Calculated properties

Calculations on ordered Ga₀.₅Al₀.₅N [#156] with LDA yield a ΔE (vs. Pmn21 phase) of 2.54 meV atom⁻¹.